DFT results

When a surface Ta atom (bonded to 5 N and H, and to C of the adsorbate; 0.7 Å below the adsorbate-free surface's top heavy atom; one of 2 alike) beside intact adsorbed AlMe3 on distorted, bare (100) slab of cubic TaN (adsorbed at a surface density of 0.65 × 10¹⁴ per cm²) is calculated with PBEsol ΔSCF on r2SCAN+rVV10 geometries (remark: its lab check passed, but had no case like this; the thin slab distorts; the surface is metastable, as it has a lower form; the slab is probably too thin, so it may be 0.4 eV off), the ΔE_B(Ta 4f7/2) relative to the substrate line is -0.12 eV.